Within mBEEF, a neutral vanadium vacancy in ZrV4W (space group F-43m) (24-atom supercell, referenced to the pure elements) (remark: doubtful: it includes the strain energy of another functional's geometry) is found to have a formation energy E_f of 2.71 eV.

Within SCAN, Sc5SiSe2S2 (space group C2/m) is found to have a density of electronic states g(E) within roughly 0.4 eV on either side of the Fermi level of 0.437 states/eV per atom.

A sheet of ScOCl (space group Pmmn) (2 layers) was studied in DFT (LDA), where its cleavage energy equals 0.16 J/m².

Within DFT (LDA), a (10-10)-oriented film of Mg6MnGa2 (thickness ≈ 14 Å, indices referred to the ordered cell, Al substituted for the outermost Ga) is found to have an electron work function of 4.09 eV.